DFT results

crystal	space group	system	functional	calculated smallest direct gap [eV]
K2PdF4	C2/m	-	HSE06	4.383
HfSeH2	R-3m	sheet, 2 layers	rev-vdW-DF2	1.087
RbLi₂InCl₆	R3̄, no. 148	(112̄0) surface, film 12.7 angstroms in thickness	HSEsol+SOC	4.714
Tl₂HgBr₄	C2/m, no. 12	-	HSE06	2.917